Simulation summary

| formula | symmetry | method | result |
|---|---|---|---|
| La2CoAu | R-3m | DFT (r2SCAN) | interband ε2 (0.5 eV) 58; interband ε2 (0.75 eV) 32; interband ε2 (1 eV) 28; interband ε2 (1.25 eV) 40; interband ε2 (1.5 eV) 36; interband ε2 (2 eV) 24 |
| BaLaTi2O6 (barium lanthanum titanium oxide) | P4/mmm, no. 123 | r2SCAN+U | interband ε2 (0.5 eV) 1.2; interband ε2 (0.75 eV) 0.52; interband ε2 (1 eV) 0.31; interband ε2 (1.25 eV) 0.17; interband ε2 (1.5 eV) 0.40; interband ε2 (2 eV) 0.41 |
| La-Y-Au compound LaY5Au4 | P4/mmm, no. 123 | DFT (r2SCAN) | interband ε2 (0.5 eV) 71; interband ε2 (0.75 eV) 51; interband ε2 (1 eV) 41; interband ε2 (1.25 eV) 23; interband ε2 (1.5 eV) 15; interband ε2 (2 eV) 10 |
| Hf5Ge3P | P63/mcm, no. 193 | DFT (r2SCAN) | interband ε2 (3 eV) 15; interband ε2 (5 eV) 13 |